Calculated properties

We ran ωB97M-V//ωB97X-D3(BJ) on the gas-phase EI fragmentation TaOBr$_2$ + e⁻ → [TaBr$_2$]⁺ + O + 2e⁻ (remark: not checked against measurements) and found that its thermochemical threshold E$_{th}$(0 K) is 15.64 eV.
When the gas-phase dissociative electron attachment e⁻ + AlMe3(AsH3) → AlMe2(AsH3) + CH3⁻ is calculated with ωB97M-V//ωB97X-D3(BJ) (remark: not checked against measurements), the thermochemical threshold E$_{th}$(0 K) is 3.65 eV.
When gas-phase negative ion formation via e⁻ + NF$_2$Cl → NF$_2$ + Cl⁻ is calculated with PBE0-D3(BJ)//ωB97X-D3(BJ) (remark: not checked against measurements), the thermochemical threshold E$_{th}$(0 K) is -2.11 eV.
When the gas-phase dissociative ionization e⁻ + 4-NCC6H4NH2 → C7H5N2⁺ (SMILES N#Cc1ccc([NH])cc1) + H + 2 e⁻ (parent molecule: 4-aminobenzonitrile) is calculated with B2GP-PLYP-D3(BJ)//ωB97X-D3(BJ) (remark: this method's mean absolute error is over its lab check's limit), the thermochemical threshold E$_{th}$(0 K) is 12.42 eV.
We ran PBE0-D3(BJ)//ωB97X-D3(BJ) on gas-phase negative ion formation via e⁻ + YCl$_3$(C$_2$H$_4$) → YCl$_2$(C$_2$H$_4$) + Cl⁻ (remark: not checked against measurements) and found that its thermochemical threshold E$_{th}$(0 K) is 1.11 eV.
We ran PBE0-D3(BJ)//ωB97X-D3(BJ) on electron-impact cracking of Ta(NH$_2$)$_2$ gas to Ta(NH$_2$)⁺ + NH$_2$ + 2e⁻ (remark: not checked against measurements; a ground state's spin is unsure) and found that its thermochemical threshold E$_{th}$(0 K) is 11.08 eV.
We ran ωB97M-V//ωB97X-D3(BJ) on the gas-phase dissociative electron attachment e⁻ + MnF3 → MnF2 + F⁻ (remark: not checked against measurements) and found that its thermochemical threshold E$_{th}$(0 K) is -0.19 eV.
When the gas-phase ion-pair formation e⁻ + Mo(NtBu)(NMe2) → Mo(NMe2)⁻ + NtBu⁺ (rearranged) + e⁻ is calculated with ωB97M-V//ωB97X-D3(BJ) (remark: not checked against measurements), the thermochemical threshold E$_{th}$(0 K) is 9.95 eV.
When the gas-phase ion-pair formation e⁻ + CMe → C⁻ + CH3⁺ + e⁻ is calculated with PBE0-D3(BJ)//ωB97X-D3(BJ) (remark: not checked against measurements), the thermochemical threshold E$_{th}$(0 K) is 12.42 eV.
We ran r2SCAN-D4//ωB97X-D3(BJ) on the gas-phase dissociative ionization e⁻ + MoCpCl → MoCp + Cl⁺ + 2 e⁻ (remark: not checked against measurements) and found that its thermochemical threshold E$_{th}$(0 K) is 18.30 eV.
We ran r2SCAN-D4//ωB97X-D3(BJ) on the gas-phase dissociative ionization e⁻ + BH2Ph → BHPh + H⁺ + 2 e⁻ (remark: not checked against measurements) and found that its thermochemical threshold E$_{th}$(0 K) is 17.90 eV.
When the Mo(CO)2 + Cl⁻ channel of DEA to gaseous MoCl(CO)2 is calculated with ωB97M-V//ωB97X-D3(BJ) (remark: not checked against measurements; a ground state's spin is unsure), the thermochemical threshold E$_{th}$(0 K) is 0.88 eV.
We ran ωB97M-V//ωB97X-D3(BJ) on the gas-phase ion-pair formation e⁻ + SiPhF2 → SiPhF⁺ + F⁻ + e⁻ (remark: not checked against measurements) and found that its thermochemical threshold E$_{th}$(0 K) is 9.96 eV.
When the gas-phase dissociative electron attachment e⁻ + YCl3(SMe2) → YCl2(SMe2)⁻ (as loosely held pieces) + Cl is calculated with r2SCAN-D4//ωB97X-D3(BJ) (remark: not checked against measurements; a ground state's spin is unsure), the thermochemical threshold E$_{th}$(0 K) is 5.18 eV.
We ran ωB97M-V//ωB97X-D3(BJ) on the gas-phase electron-impact dissociative ionization FeF$_3$ + e⁻ → F⁺ + FeF$_2$ + 2e⁻ (remark: not checked against measurements) and found that its thermochemical threshold E$_{th}$(0 K) is 20.80 eV.
We ran B2GP-PLYP-D3(BJ)//ωB97X-D3(BJ) on the gas-phase dissociative ionization e⁻ + Me2NNH2 → CH3N(CH2)NH2⁺ + H + 2 e⁻ (parent molecule: 1,1-dimethylhydrazine) (remark: this method's mean absolute error is over its lab check's limit) and found that its thermochemical threshold E$_{th}$(0 K) is 9.40 eV.
We ran B2GP-PLYP-D3(BJ)//ωB97X-D3(BJ) on the dissociative (e,2e) ionization of gas-phase HfF$_3$(NH$_2$) to NH$_2$⁺ and neutral HfF$_3$ (remark: not checked against measurements) and found that its thermochemical threshold E$_{th}$(0 K) is 15.71 eV.
We ran B2GP-PLYP-D3(BJ)//ωB97X-D3(BJ) on the gas-phase dissociative ionization e⁻ + Ta(NtBu)(NEtMe)2 → Ta(NEtMe)2 + NtBu⁺ (rearranged) + 2 e⁻ (remark: not checked against measurements) and found that its thermochemical threshold E$_{th}$(0 K) is 12.15 eV.
We ran B2GP-PLYP-D3(BJ)//ωB97X-D3(BJ) on the gas-phase dissociative ionization e⁻ + Ir(OMe)3 → Ir(OMe)2 + OCH3⁺ (rearranged) + 2 e⁻ (remark: not checked against measurements; a ground state's spin is unsure) and found that its thermochemical threshold E$_{th}$(0 K) is 10.01 eV.
When the gas-phase reaction e + Pt(CO) → CO⁺ + Pt + 2e is calculated with ωB97M-V//ωB97X-D3(BJ) (remark: not checked against measurements; includes a large, rough spin-orbit shift; a ground state's spin is unsure), the thermochemical threshold E$_{th}$(0 K) is 16.74 eV.
When the gas-phase dissociative ionization e⁻ + TaF5(SMe2) → TaF4(SMe2)⁺ + F + 2 e⁻ is calculated with ωB97M-V//ωB97X-D3(BJ) (remark: not checked against measurements), the thermochemical threshold E$_{th}$(0 K) is 12.60 eV.
When the gas-phase dissociative ionization e⁻ + GeF2(NH2) → GeF2 + NH2⁺ + 2 e⁻ is calculated with ωB97M-V//ωB97X-D3(BJ) (remark: not checked against measurements), the thermochemical threshold E$_{th}$(0 K) is 12.39 eV.
We ran r2SCAN-D4//ωB97X-D3(BJ) on the gas-phase dissociative ionization e⁻ + RuO2I → RuO2 + I⁺ + 2 e⁻ (remark: not checked against measurements; includes a large, rough spin-orbit shift) and found that its thermochemical threshold E$_{th}$(0 K) is 13.22 eV.
We ran PBE0-D3(BJ)//ωB97X-D3(BJ) on the gas-phase ion-pair formation e⁻ + SiMe3(SH) → SiMe3⁺ + SH⁻ + e⁻ (remark: not checked against measurements) and found that its thermochemical threshold E$_{th}$(0 K) is 7.99 eV.
We ran B2GP-PLYP-D3(BJ)//ωB97X-D3(BJ) on the gas-phase electron-impact dissociative ionization TaOCl$_3$ + e⁻ → O⁺ + TaCl$_3$ + 2e⁻ (remark: not checked against measurements; a ground state's spin is unsure) and found that its thermochemical threshold E$_{th}$(0 K) is 21.97 eV.
When the gas-phase ion-pair formation e⁻ + SeO3 → SeO2⁺ + O⁻ + e⁻ is calculated with PBE0-D3(BJ)//ωB97X-D3(BJ) (remark: not checked against measurements), the thermochemical threshold E$_{th}$(0 K) is 12.20 eV.
When the gas-phase EI fragmentation SiHFCl$_2$ + e⁻ → [SiHFCl]⁺ + Cl + 2e⁻ is calculated with PBE0-D3(BJ)//ωB97X-D3(BJ) (remark: not checked against measurements), the thermochemical threshold E$_{th}$(0 K) is 12.90 eV.
When the dissociative (e,2e) ionization of gas-phase Rh(CO)$_2$ to CO⁺ and neutral Rh(CO) is calculated with PBE0-D3(BJ)//ωB97X-D3(BJ) (remark: not checked against measurements), the thermochemical threshold E$_{th}$(0 K) is 15.64 eV.
We ran PBE0-D3(BJ)//ωB97X-D3(BJ) on the gas-phase dissociative ionization e⁻ + AlF3(py) → AlF2(py) + F⁺ + 2 e⁻ (py: pyridine) (remark: not checked against measurements) and found that its thermochemical threshold E$_{th}$(0 K) is 24.30 eV.
We ran r2SCAN-D4//ωB97X-D3(BJ) on the gas-phase dissociative ionization e⁻ + MoOF → MoO + F⁺ + 2 e⁻ (remark: not checked against measurements) and found that its thermochemical threshold E$_{th}$(0 K) is 23.52 eV.
We ran ωB97M-V//ωB97X-D3(BJ) on gas-phase negative ion formation via e⁻ + SnH$_3$I → SnH$_2$I⁻ + H (remark: not checked against measurements) and found that its thermochemical threshold E$_{th}$(0 K) is 0.41 eV.
We ran B2GP-PLYP-D3(BJ)//ωB97X-D3(BJ) on the gas-phase dissociative ionization e⁻ + dioxane → C4H7O2⁺ (SMILES [CH]1COCCO1) + H + 2 e⁻ (parent molecule: 1,4-dioxane) (remark: this method's mean absolute error is over its lab check's limit) and found that its thermochemical threshold E$_{th}$(0 K) is 10.41 eV.